Computed values

La2NOCl (space group P3m1) | PBEsol | C33 86.92 GPa | C44 35.94 GPa | Poisson's ratio νH in the Hill approximation 0.300 | longitudinal wave velocity of the polycrystalline aggregate 4.558 km/s | transverse elastic wave velocity in the polycrystal 2.434 km/s | Debye temperature ΘD from the average sound velocity 296.8 K
CoReAs2 (space group P63/mmc) | HSE12s (remark: doubtful: it relaxed to a cell whose proportions differ from the given one's by over 8%) | C33 278.7 GPa | C44 155.6 GPa | Poisson's ratio νH in the Hill approximation 0.322
Al3Co2Mo (space group P4/mmm) | r2SCAN | C33 189.9 GPa | C44 133.4 GPa | Poisson's ratio νH in the Hill approximation 0.324 | longitudinal wave velocity of the polycrystalline aggregate 6.685 km/s | transverse elastic wave velocity in the polycrystal 3.412 km/s | Debye temperature ΘD from the average sound velocity 490.1 K
Ba2TaSnO6 (space group P4/mmm) | HSE06 | C33 172.3 GPa | C44 72.62 GPa | Poisson's ratio νH in the Hill approximation 0.229 | longitudinal wave velocity of the polycrystalline aggregate 5.499 km/s | transverse elastic wave velocity in the polycrystal 3.262 km/s | Debye temperature ΘD from the average sound velocity 441.1 K
RuPt9Mg2 (space group P4/mmm) | HSE06 | C33 326.7 GPa | C44 104.1 GPa | Poisson's ratio νH in the Hill approximation 0.325 | longitudinal wave velocity of the polycrystalline aggregate 4.475 km/s | transverse elastic wave velocity in the polycrystal 2.277 km/s | Debye temperature ΘD from the average sound velocity 308.5 K
silver thiogallate (space group R-3m) | PBEsol | C33 272.9 GPa | C44 2.74 GPa | Poisson's ratio νH in the Hill approximation 0.392; vs experiment: AgGaS2 (I-42d): Poisson's ratio = 0.37
V5TiC4 (space group P4/m) | PBEsol | C33 524.2 GPa | C44 185.9 GPa | Poisson's ratio νH in the Hill approximation 0.236 | longitudinal wave velocity of the polycrystalline aggregate 9.263 km/s | transverse elastic wave velocity in the polycrystal 5.447 km/s | Debye temperature ΘD from the average sound velocity 856.4 K
BiCaCs (space group P4/nmm), at 3 GPa | LDA | C33 50.68 GPa | C44 1.00 GPa | Poisson's ratio νH in the Hill approximation 0.415 | longitudinal wave velocity of the polycrystalline aggregate 2.683 km/s | transverse elastic wave velocity in the polycrystal 1.023 km/s | Debye temperature ΘD from the average sound velocity 103.7 K
LaCoAl6 (space group P4/mmm) | r2SCAN | C33 165.3 GPa | C44 57.77 GPa | Poisson's ratio νH in the Hill approximation 0.242 | longitudinal wave velocity of the polycrystalline aggregate 6.437 km/s | transverse elastic wave velocity in the polycrystal 3.757 km/s | Debye temperature ΘD from the average sound velocity 468.9 K
MgPbSrH6 (space group P3m1), on the lattice of BaSrMgH6 | N12 | C33 45.84 GPa | C44 20.70 GPa | Poisson's ratio νH in the Hill approximation 0.112 | longitudinal wave velocity of the polycrystalline aggregate 3.311 km/s | transverse elastic wave velocity in the polycrystal 2.188 km/s | Debye temperature ΘD from the average sound velocity 306.4 K
Ta2CuSb3 (space group P-4m2) | HSE06 | C33 267.4 GPa | C44 90.58 GPa | Poisson's ratio νH in the Hill approximation 0.252 | longitudinal wave velocity of the polycrystalline aggregate 4.720 km/s | transverse elastic wave velocity in the polycrystal 2.716 km/s | Debye temperature ΘD from the average sound velocity 333.5 K
In2ZnLi (space group R-3m) | PBEsol | C33 91.87 GPa | C44 14.90 GPa | Poisson's ratio νH in the Hill approximation 0.368 | longitudinal wave velocity of the polycrystalline aggregate 3.056 km/s | transverse elastic wave velocity in the polycrystal 1.397 km/s | Debye temperature ΘD from the average sound velocity 172.0 K
CdSiF6 (space group R-3) | WC | C33 62.03 GPa | C44 31.65 GPa | Poisson's ratio νH in the Hill approximation 0.200 | longitudinal wave velocity of the polycrystalline aggregate 3.381 km/s | transverse elastic wave velocity in the polycrystal 2.071 km/s | Debye temperature ΘD from the average sound velocity 298.1 K
Al2MgGeN4 (space group I-42m) | HSE06 | C33 255.8 GPa | C44 170.8 GPa | Poisson's ratio νH in the Hill approximation 0.260 | longitudinal wave velocity of the polycrystalline aggregate 9.318 km/s | transverse elastic wave velocity in the polycrystal 5.307 km/s | Debye temperature ΘD from the average sound velocity 789.9 K
Cu5Ru3Ta8 (space group P4mm) | PBEsol | C33 292.0 GPa | C44 107.7 GPa | Poisson's ratio νH in the Hill approximation 0.341 | longitudinal wave velocity of the polycrystalline aggregate 4.825 km/s | transverse elastic wave velocity in the polycrystal 2.370 km/s | Debye temperature ΘD from the average sound velocity 321.0 K
BiGaSeO6 (space group P312), on the lattice of BiGaTeO6 | PBEsol | C33 155.0 GPa | C44 57.69 GPa | Poisson's ratio νH in the Hill approximation 0.277 | longitudinal wave velocity of the polycrystalline aggregate 5.345 km/s | transverse elastic wave velocity in the polycrystal 2.968 km/s | Debye temperature ΘD from the average sound velocity 419.9 K